Simulation summary

According to r2SCAN, an O atom (bonded to 2 In and 2 Zn; 3.02 Å from the defect) at an O vacancy holding one H (charge +1; as H on metal; the missing O was bonded to 2 In and 1 Zn; nearest metals In at 2.0 Å, In at 2.1 Å, Zn at 2.2 Å, Zn at 3.1 Å and Ga at 3.2 Å) in amorphous InGaZnO4 of low density (5.24 g/cm³) (remark: not checked against measurements; a learned potential made the glass; without the cell's charged background, about 0.2 eV higher per unit of positive charge; with the core hole its sign may differ) has an initial-state O 1s core-level binding energy shift relative to the O average in the defect-free film of -0.09 eV and a ΔE_B(O 1s, initial state) with respect to the same site in the defect-free cell of 0.01 eV.